Simulation summary

AlIn7As8 (F-43m) by r2SCAN -> formation energy -0.41 eV/atom
Hg3MgTe4 (P-43m) by r2SCAN+rVV10 -> formation energy -0.37 eV/atom
PbCa3Se4 (Pmmm) by r2SCAN+rVV10 -> formation energy -1.90 eV/atom
Au3KGe2 (Cmcm) by r2SCAN -> formation energy -0.17 eV/atom
Mg3SrSiN4 (I41/a) by r2SCANh -> formation energy -1.19 eV/atom
Hf9W4As (P63/mmc) by r2SCAN -> formation energy -0.28 eV/atom
VNbMg30O32 (P4/mmm) by r2SCAN+U -> formation energy -2.95 eV/atom
SnCu2Y2 (P4/mbm) by r2SCAN -> formation energy -0.49 eV/atom
NbSc2N3 (P-3m1) by r2SCAN -> formation energy -1.90 eV/atom
Ca7LaN3 (P3m1) by optB86b-vdW -> formation energy -0.73 eV/atom
RhTe6Br3 (R-3c) by HSE06+D3 -> formation energy -0.36 eV/atom
orthorhombic LuLaO3 by HSE06 -> formation energy -3.60 eV/atom
GaV5C2 (Amm2) by r2SCAN -> formation energy -0.44 eV/atom
AlCdSbTe (Pmn21) by HSE06 -> formation energy -0.43 eV/atom
SbTeSe3 (P21/m) by r2SCAN+rVV10 -> formation energy -0.09 eV/atom
Be3Si9B36C (R3m) by r2SCAN -> formation energy -0.06 eV/atom
TaGdB4 (Pbam) by r2SCAN -> formation energy -0.66 eV/atom
MgSe2O5 (Pbcn) by r2SCAN -> formation energy -1.42 eV/atom
zinc-blende ZnS (F-43m) by HSE06 -> formation energy -0.97 eV/atom; vs measured: formation enthalpy -201 kJ/mol (sphalerite, 298 K)
SnBaO2 (P21/c) by HSE06 -> formation energy -2.02 eV/atom
Al2SbP (I-42d) by r2SCANh -> formation energy -0.50 eV/atom
Y2ZrN3 (Immm) by r2SCAN -> formation energy -1.96 eV/atom
AgLaSb2 (P4/nmm) by r2SCAN -> formation energy -0.85 eV/atom
RuNi2 (Immm) by r2SCAN -> formation energy 0.14 eV/atom
CrNiO4 (Cmcm) by r2SCAN -> formation energy -1.66 eV/atom
Sr8P5I (I-4) by r2SCAN+rVV10 -> formation energy -1.39 eV/atom
Sr2Au6Ge3 (R-3c) by r2SCAN -> formation energy -0.43 eV/atom
MnBaO2I (Cmcm) by r2SCAN+U -> formation energy -2.33 eV/atom
Mg6SeS5 (C2/m) by r2SCAN -> formation energy -1.63 eV/atom
GaZnPS (Pmm2) by HSE06 -> formation energy -0.65 eV/atom
ScAgSe2 (P3m1) by r2SCAN -> formation energy -1.26 eV/atom
Rh2CdS4 (Fd-3m) by r2SCAN -> formation energy -0.69 eV/atom